Simulation summary

crystal & space group & functional & K0 [GPa] \\
\hline
monoclinic Ca4Al2Si2O11 & C2/c & r2SCAN+rVV10 & 159 \\